Simulation summary

| Formula | Space group | Theory | Calculated band gap [eV] |
|---|---|---|---|
| AlSiCN | R3m | HSE06 | 2.72 |
| ordered GeSe₀.₂S₀.₈ | C2/m | HSE06 | 0.07 |
| ordered Mg₀.₁₂₅Cd₀.₈₇₅O | P3m1 | HSE06 | 1.46 |
| Te₂O₅ | P2₁ | HSE06 | 3.17 |